Calculated properties

A defect pair of a hydrogen interstitial defect and a germanium-for-silicon substitution in beta-silicon nitride (P6₃/m, No. 176) was studied in PBE0 (remark: some electrons of Ge_Si–H_i(-3) may be the host's own), where its transition level above valence band (-1/-3) equals 5.90 eV.